At the r²SCAN level, Fe₂La₃Si₄ [C2/m] shows a modulus of elasticity in shear of 45.7 GPa, a tensile modulus of 114 GPa, a Poisson ratio of 0.25, a volumetric mass density of 5.59 g/cm³, a B of 76.5 GPa and a universal elastic anisotropy (AU) of 0.42. At the r2SCAN+U level, Mn₂Fe₃VP₆O₂₄ [R3] shows a modulus of elasticity in shear of 57.2 GPa, a tensile modulus of 150 GPa, a Poisson ratio of 0.32, a volumetric mass density of 3.38 g/cm³, a B of 135 GPa and a universal elastic anisotropy (AU) of 0.13. According to r²SCAN, Ag4S2F3 [C2/c] has a modulus of elasticity in shear of 7.4 GPa, a tensile modulus of 21.3 GPa, a Poisson ratio of 0.45, a volumetric mass density of 6.38 g/cm³, a B of 60.3 GPa and a universal elastic anisotropy (AU) of 5.7. At the r²SCAN level, USr₃O₆ [P2₁/c] shows a modulus of elasticity in shear of 45.2 GPa, a tensile modulus of 118 GPa, a Poisson ratio of 0.31, a volumetric mass density of 6.13 g/cm³, a B of 101 GPa and a universal elastic anisotropy (AU) of 0.24.